Computed values

Formula; Space group; System; Method; Nearest-neighbour Si–O distance, charge state +2 [angstrom]
ferroelectric lithium niobate; R3c; Si(i); r²SCAN; 1.64